Crystal & System & Functional & Remark & Bader charge on Mo in the ground state [e] & Mo Bader charge (core-hole state, incl. hole charge) [e] \\
\hline
bare Mo(110) & surface Mo atom (bonded to 10 Mo, and to O of the adsorbate; 0.1 Å above the adsorbate-free surface's top heavy atom) beside intact adsorbed MeOH, coverage 0.89 per nm² & r2SCAN on r2SCAN+rVV10 geometries & at best metastable, as a reacted form is lower & 0.19 & -0.24 \\